{"compound": "one F atom replacing one O atom in amorphous Ga-Zn oxide (Ga:Zn atomic ratio 1:2)", "system": "O site with Ga–O = 1.85 Å and Zn–O = 2.01, 2.01, 2.10 Å before defect formation", "method": "DD-PBE0", "remark": "a learned potential made the glass; not checked against measurements; one site in one model; may include the glass's own relaxation", "transition level below conduction band (+1/-1) [eV]": 0.51}
{"compound": "interstitial oxygen in amorphous InGaZnO4", "system": "at a site where it rests at charge 0 as a peroxide ion, with O bonded to Ga at 1.86 Å, and O bonded to Zn at 2.01 Å, In at 2.15 Å", "method": "HISS", "remark": "a learned potential made the glass; not checked against measurements, and a related check on crystals missed; one site in one model; includes a lasting rearrangement of the glass", "transition level below conduction band (0/-2) [eV]": 1.49}
{"compound": "an O vacancy in amorphous Ga-Zn oxide (Ga:Zn = 1:5)", "system": "mean over 7 sites with 1 Ga + 3 Zn around the O site", "method": "HSE06", "remark": "a learned potential made the glass; not checked against measurements; the RPA puts such levels lower in energy", "transition level below conduction band (+2/0, after any downhill hop at each charge) [eV]": 0.17}
{"compound": "H interstitial in an amorphous In-W mixed oxide (In:W = 14:1 by moles of metal)", "system": "simulation cell of 156 atoms, sample ID 3", "method": "r²SCAN", "remark": "a learned potential made the glass; not checked against measurements; the RPA puts such levels lower in energy", "transition level below conduction band (+1/-1, between each charge's most stable site, counting only the hydride at -1) [eV]": -1.39}
{"compound": "hydrogen interstitial (H_i) in a-In-Al-Zn-O with In:Al:Zn = 3:1:2", "system": "simulation cell of 154 atoms, sample ID 4", "method": "HSE06", "remark": "a learned potential made the glass; not checked against measurements; the RPA puts such levels lower in energy", "transition level below conduction band (+1/-1, between each charge's most stable site, counting only the hydride at -1) [eV]": -1.02, "transition level below conduction band (+1/-1, between each charge's most stable site) [eV]": -0.58}
{"compound": "O interstitial in an amorphous Ga-Zn mixed oxide (Ga:Zn = 1:1 by moles of metal)", "system": "site mean", "method": "HSE06", "remark": "a learned potential made the glass; not checked against measurements, and a related check on crystals missed; the RPA puts such levels lower in energy", "transition level below conduction band (0/-2) [eV]": 1.45}
{"compound": "ScAl7N8", "space_group": "Cm", "system": "interstitial Ta, an ordered alloy", "method": "r2SCAN with HSE06 band edges", "remark": "a lower state may be missing; spin-orbit coupling matters here, and is left out; less sure for a partly filled d or f shell; the host's gap may be too narrow", "transition level below conduction band (+2/+1) [eV]": 2.10}
{"compound": "interstitial O in amorphous In-Ga oxide (In:Ga = 1:5)", "system": "at a site where it rests at charge 0 as a peroxide ion, with O bonded to Ga at 1.97 Å, Ga at 2.01 Å, and O bonded to Ga at 1.95 Å, In at 2.23 Å", "method": "HSE06 (relaxed in HSE06)", "remark": "a learned potential made the glass; not checked against measurements, and a related check on crystals missed; the RPA puts such levels lower in energy; one site in one model", "transition level below conduction band (0/-2) [eV]": 1.20}
{"compound": "oxygen interstitial (O_i) in a-In-Ga-Zn-O with In:Ga:Zn = 1:1:2", "system": "site whose relaxed q = 0 state is a peroxy group, bonds in Å: first O to Ga 1.93 and Zn 2.04, second O to Ga 1.89 and Zn 1.97", "method": "HSE06 (relaxed in HSE06)", "remark": "a learned potential made the glass; not checked against measurements, and a related check on crystals missed; one site in one model", "transition level below conduction band (-1/-2) [eV]": 1.59, "transition level above valence band (-1/-2) [eV]": 0.87}